Calculated properties

compound	symmetry	system	method	remark	result
tetragonal MgRhN	P4/mmm	-	MS-PBEl	-	average DOS within approximately ±0.4 eV of the Fermi level 0.544 states/eV per atom
monoclinic TaMn2S6	C2/m	-	optB86b-vdW	-	average DOS within approximately ±0.4 eV of the Fermi level 0.425 states/eV per atom; DOS spin polarization near E_F -62.76 %; largest single-site spin moment (m_max) 2.555 μB
orthorhombic Ti6Nb2VZn3	Cmmm	+2.4% (001) biaxial strain, out-of-plane dimension fixed	r²SCAN	-	average DOS within approximately ±0.4 eV of the Fermi level 1.319 states/eV per atom; energy difference ΔE with respect to the unstrained lattice 15.42 meV/atom; half-trace of the in-plane stress tensor (compression negative) 5.853 GPa
rhombohedral MnRu2Ga	R-3m	-	r²SCAN	-	average DOS within approximately ±0.4 eV of the Fermi level 0.529 states/eV per atom; largest single-site spin moment (m_max) 3.080 μB
orthorhombic IrGe	Pnma	-	LDA	-	average DOS within approximately ±0.4 eV of the Fermi level 0.517 states/eV per atom
monoclinic La2Ni2Zn	C2/m	-	AM05	-	average DOS within approximately ±0.4 eV of the Fermi level 0.794 states/eV per atom
tetragonal GdMnFeSi2	I-4m2	-	GGA-PBEsol	-	average DOS within approximately ±0.4 eV of the Fermi level 0.696 states/eV per atom; DOS spin polarization near E_F -30.70 %; highest phonon frequency at q = 0 for the cell used in the calculation 416.0 cm-1; largest single-site spin moment (m_max) 6.972 μB
orthorhombic Ga6PNSb4	C222	-	r²SCAN	-	average DOS within approximately ±0.4 eV of the Fermi level 0.151 states/eV per atom; highest phonon frequency at q = 0 for the cell used in the calculation 440.1 cm-1; enthalpy of mixing ΔH_mix from the I-4m2 end members Ga3NSb2 and Ga3PSb2 -19.98 meV/atom
tetragonal Fe3N2	I4/mmm	-	rev-vdW-DF2	not the ground state	average DOS within approximately ±0.4 eV of the Fermi level 1.192 states/eV per atom; largest single-site spin moment (m_max) 2.425 μB
Ir2AgAuSn8	I4/mmm	-	rMS-RPBEl	-	average DOS within approximately ±0.4 eV of the Fermi level 0.413 states/eV per atom
trigonal ordered CGe3.5Si1.5	P3m1	-	r²SCAN	-	average DOS within approximately ±0.4 eV of the Fermi level 0.110 states/eV per atom
triclinic Pd2CuZn	P-1	-	r2SCAN+SOC	-	average DOS within approximately ±0.4 eV of the Fermi level 0.411 states/eV per atom